Calculated properties

compound  symmetry  system  theory  r_min(Mo–P), charge state q = +3 [Å]  r_min(Mo–Al), charge state q = +2 [Å]  r_min(Mo–Al), charge state q = +1 [Å]  r_min(Mo–Al), charge state q = 0 [Å]
ordered In₀.₂₅Al₀.₇₅P  P-43m  Moᵢ, ordered phase of the alloy  HSE06  2.64  2.56  2.54  2.52